Simulation summary

formula & symmetry & method & interband contribution to ε2 at 3 eV & interband contribution to ε2 at 5 eV \\
\hline
ZnMgCa & No. 14 & r2SCAN & 4.2 & 3.6 \\